Computed values

At the DFT-r2SCAN level, the (170) surface of orthorhombic tantalum vanadium boride (TaVB3) [Cmcm, #63] shows a surface energy of 2.59 J/m2.
At the DFT-r2SCAN level, the (110) surface of tetragonal CuInSiTe4 [I-4, #82] shows a surface energy of 0.39 J/m2.
According to DFT-r2SCAN, the (211) surface of tetragonal niobium silicide (Nb5Si3) [I4/mcm, #140] has a surface energy of 2.63 J/m2.
According to r2SCAN+rVV10, the (10-12) surface of hexagonal Ba3Sr3Sb2N2 [P6_3/mmc, #194] has a surface energy of 0.75 J/m2.